PBEsol run on W at the Σ5 (310)[001] symmetric tilt grain boundary in bcc Mo, 1.27 solute atoms per nm² (remark: the same calculation in r2SCAN missed its lab check; the solute's site lies off the boundary plane) finished: most negative segregation energy among the sites, from the most stable site in bulk Mo (negative = attractive) = 0.02 eV